DFT results

- 3R-niobium disulphide in R3m: PET-OMAD-S (machine-learned potential) (remark: doubtful: it includes the strain energy of another functional's geometry) heat of formation -1.12 eV atom⁻¹; vs observed: NbS2 (phase not stated): formation enthalpy -356 kJ/mol, or -1.23 eV/atom (298.15 K)
- tetragonal Co$_3$Zn$_2$Al in I4/mmm: PET-OMat-S (machine-learned potential) volume per atom 11.8 Å3/atom